An H atom (neighbours Ga at 1.68 Å (which has 4 O), In at 2.02 Å (5 O); nearest O at 2.60 and 2.85 Å) at an O vacancy holding one H (charge 0; as H on metal; the missing O was bonded to 1 In, 1 Ga and 1 Zn; nearest metals In at 1.9 Å, Ga at 1.9 Å, Zn at 2.3 Å, Ga at 3.5 Å and Ga at 3.7 Å) in amorphous In-Ga-Zn-O (In:Ga:Zn = 1:4:1) was studied in LAK on r2SCAN geometries (remark: not checked against measurements; a learned potential made the glass; it may ionize in a larger cell; this form is never the stable one in HSE06), where its Fermi contact term of the ¹H hyperfine interaction equals 41.4 MHz, its smallest-magnitude principal value of the ¹H hyperfine tensor equals 34.6 MHz, its ¹H hyperfine interaction along the principal axis of second-strongest coupling equals 35.1 MHz and its A_max(¹H) (hyperfine principal value of largest magnitude) equals 54.6 MHz.
An H atom (neighbours Ga at 1.63 Å (which has 4 O), In at 2.03 Å (4 O); nearest O at 2.55 and 2.55 Å) at an O vacancy holding one H (charge 0; as H on metal; the missing O was bonded to 1 In and 2 Ga; nearest metals Ga at 1.8 Å, In at 2.2 Å, Ga at 2.3 Å, Ga at 3.3 Å and Ga at 3.7 Å) in amorphous indium-gallium oxide (1:2 In:Ga) was studied in LAK on r2SCAN geometries (remark: not checked against measurements; a learned potential made the glass; this form is never the stable one in HSE06), where its Fermi contact term of the ¹H hyperfine interaction equals 18.7 MHz, its smallest-magnitude principal value of the ¹H hyperfine tensor equals 16.3 MHz, its ¹H hyperfine interaction along the principal axis of second-strongest coupling equals 17.3 MHz and its A_max(¹H) (hyperfine principal value of largest magnitude) equals 22.7 MHz.
An H that isn't a hydroxyl's at an O vacancy holding one H (charge 0; with one electron trapped on metals) in amorphous Ga-Zn oxide (Ga:Zn = 1:2) was studied in LAK on r2SCAN geometries (remark: not checked against measurements; a learned potential made the glass; such forms are almost never the stable ones; some sites may ionize in a larger cell; some sites aren't minima in HSE06), where its ¹H hyperfine Fermi contact term (24-site average) equals 56 MHz, its minimum isotropic ¹H hyperfine coupling constant over 24 sites equals -1.0 MHz, its maximum isotropic hfc constant for ¹H (24 sites) equals 265 MHz, its site-to-site variation in the isotropic ¹H hyperfine coupling (1σ, 24 sites) equals 68 MHz, its ¹H A_iso, averaged over the 4 sites where it is bonded to 1 Ga equals 56 MHz and its ¹H A_iso, averaged over the 11 sites where it is bonded to 1 Ga and 1 Zn equals 35 MHz.
Within r2SCAN, an H that isn't a hydroxyl's at an O vacancy holding one H (charge 0; with one electron trapped on metals) in amorphous In-Ga-Zn-O (In:Ga:Zn = 1:3:2) (remark: not checked against measurements; a learned potential made the glass; such forms are almost never the stable ones; some sites may ionize in a larger cell; some sites have a separate and much higher structure than the next lower charge's) is found to have a ¹H A_iso, averaged over the 7 sites where it is bonded to 1 Ga and 1 Zn of 74 MHz and a ¹H A_iso, averaged over the 3 sites where it is bonded to 1 In and 1 Ga of 108 MHz.